Computed values

1. gaseous HfF3(NH2)⁻, doublet, anion of: amidotrifluorohafnium: ωB97X-D3(BJ) θ_max(F–Hf–N) 135 deg
2. a-InGaZnO (In:Ga:Zn = 2:1:2), O atom (neighbours Ga at 1.89 Å (which has 4 O), Zn at 1.97 Å (3 O), In at 2.24 Å (6 O), In at 2.50 Å (6 O); 3.17 Å from the defect) at an O vacancy (charge +1; the missing O was bonded to 2 In, 1 Ga and 1 Zn; nearest metals Zn at 1.9 Å, In at 2.2 Å, Ga at 2.4 Å, In at 2.6 Å and Zn at 3.1 Å): HSE06 on r2SCAN geometries (remark: a learned potential made the glass; it may ionize in a larger cell; this form is never the stable one in HSE06) atomic s spin population ρs in the PAW sphere 0.007 electrons, p-projected spin density integrated over the atomic PAW sphere 0.024 electrons
3. reduced-density amorphous InGaZnO₄ (ρ = 4.75 g cm⁻³), O atom (bonded to 2 Ga and 1 Zn; 3.98 Å from the defect) at an O vacancy (charge 0; the missing O was bonded to 2 In, 1 Ga and 1 Zn; nearest metals Ga at 2.0 Å, Zn at 2.5 Å, In at 2.6 Å, In at 2.9 Å and Zn at 3.3 Å): DFT (r2SCAN) (remark: not checked against measurements; a learned potential made the glass; with the core hole its sign may differ) initial-state O 1s core-level shift (CLS) from the mean O binding energy in the defect-free film -0.10 eV, change in the atom's initial-state O 1s binding energy on introducing the defect -0.23 eV
4. a-InGaZnO (In:Ga:Zn = 1:3:6), O atom (neighbours Ga at 1.81 Å (which has 4 O), Zn at 1.88 Å (4 O), Zn at 1.91 Å (4 O); 2.96 Å from the defect) at an O vacancy (charge +2; the missing O was bonded to 1 Ga and 3 Zn; nearest metals Zn at 2.0 Å, Zn at 2.5 Å, Zn at 2.7 Å, Ga at 2.8 Å and Ga at 3.1 Å): LAK on r2SCAN geometries (remark: such values missed their lab check; a learned potential made the glass; includes a lasting rearrangement of the glass; the sign means little, as η is near 1) ¹⁷O quadrupolar coupling constant C_Q 3.97 MHz, EFG tensor asymmetry 0.99
5. the first transition state in the aqueous cleavage of the Y-O bond of Y(OH)F(H2O)-OY(OH)2(H2O) (a cluster model of Y2O3) by H3PO4, 3 further explicit waters, etchant at 1 mol/L, a path on which the metal first binds the new group; at this point: Y-O forms: ωB97M-V/SMD//B3LYP-D4 Wiberg bond order (WBO) of the yttrium–oxygen bond to the leaving group 0.47, q_IAO(central Y) 1.60 e, IAO charge on the leaving O -0.83 e, Y-O Wiberg bond order (forming bond) 0.07
6. the reaction CH3OH* → CH3* + OH* on Rh(111) precovered with 6.0 Cl per nm², 1.01 nm² cell: optB88-vdW//rev-vdW-DF2 (remark: not checked against measurements) energy of reaction with all species adsorbed separately 0.29 eV
7. AlN (wurtzite), Ca content 16.7% and Ta content 8.33% of cation sites, fully relaxed Al₃₆Ca₈Ta₄N₄₈ supercell, one special quasi-random structure: r2SCAN+rVV10 (remark: this method missed its lab check) electromechanical coupling coefficient k_t² 10.0 %
8. amorphous In-Ga-Zn oxide (In:Ga:Zn = 10:1:1), O atom (bonded to 4 In; 3.61 Å from the defect) at an O vacancy (charge 0; the missing O was bonded to 3 In; nearest metals In at 1.8 Å, In at 1.8 Å, In at 3.0 Å, In at 3.2 Å and In at 3.5 Å): DFT (r2SCAN) (remark: not checked against measurements; a learned potential made the glass; with the core hole its sign may differ) initial-state O 1s core-level shift (CLS) from the mean O binding energy in the defect-free film 0.11 eV, change in the atom's initial-state O 1s binding energy on introducing the defect -0.10 eV
9. amorphous SiO₂ with 4.1 OH per 100 Å² of surface, bis(ethylbenzene)molybdenum adsorbed on a full inhibitor layer of (dimethylamino)trimethylsilane (bound by SiMe3(NMe2) + H* → SiC3H9* + C2H7N; 2.8 per nm²), less one molecule per cell,, in-plane cell area 1.45 nm²: transition-state theory on r2SCAN+rVV10 (remark: not checked against measurements; one patch of a glass that a learned potential made; the slab has a lower form; with estimated vibrations) Arrhenius activation energy for molecular desorption (250 °C) 0.75 eV, log10 of the attempt frequency for molecular desorption in s⁻¹ at 250 °C 18.4, lg(k_des/s⁻¹), molecular desorption, T = 150 °C 9.4, lg(k_des/s⁻¹), molecular desorption, T = 250 °C 11.2, lg(k_des/s⁻¹), molecular desorption, T = 350 °C 12.3
10. a-InGaZnO (In:Ga:Zn = 2:1:1), O atom (bonded to 2 In and 2 Zn; 3.21 Å from the defect) at interstitial H (charge -1; as H on metal; nearest metals Zn at 1.7 Å, In at 2.0 Å, Ga at 2.7 Å, In at 3.2 Å and In at 3.3 Å): LAK on r2SCAN geometries (remark: such values missed their lab check; a learned potential made the glass; usually not the lowest form at this charge) ¹⁷O quadrupolar coupling constant C_Q -1.73 MHz
11. amorphous indium-gallium oxide (2:1 In:Ga), In atom (bonded to 6 O; to 7 O without the defect; 2.67 Å from the defect) at interstitial H (charge +1; as a hydroxyl; nearest metals Ga at 2.3 Å, Ga at 2.5 Å, In at 2.7 Å, In at 3.1 Å and In at 3.3 Å): DFT (r2SCAN) (remark: such values missed their lab check, which had only other elements; a learned potential made the glass; includes a lasting rearrangement of the glass) ¹¹⁵In quadrupole coupling C_Q (eQV_zz/h) -202 MHz, EFG tensor asymmetry 0.34
12. amorphous MoO₃ slab with a surface OH density of 4.1 per nm², modeling the native oxide on molybdenum, reaction O-H* + MoCl5 → O-MoCl4* + HCl at a full inhibitor layer of ethanol (bound by EtOH + OH* → C2H5O* + H2O; 3.4 per nm²), less one molecule per cell,, A = 1.46 nm², P = 10 Pa: transition-state theory on r2SCAN+rVV10 (remark: not checked against measurements; a structure isn't fully relaxed; from a constrained structure, not a true saddle; its electronic state is in doubt; one patch of a glass that a learned potential made; the top may be a constrained point on the way into the layer; with estimated vibrations) kB T² d ln k/dT for the reaction from the adsorbed state at 400 °C 0.83 eV, log10 of the prefactor of the reaction from the adsorbed state in s⁻¹ at 400 °C 13.9, decadic logarithm of the rate coefficient in s⁻¹ for reaction out of the adsorbed state at 400 °C 7.7, log10 of the backward rate constant (s⁻¹) at 400 °C 12.5, log10 of the fraction of impinging molecules that react at 400 °C -0.1